{"compound": "PuSn", "space_group": "Fm-3m", "method": "LDA", "remark": "not the ground state; without LO-TO splitting", "top optical phonon [cm⁻¹]": 139}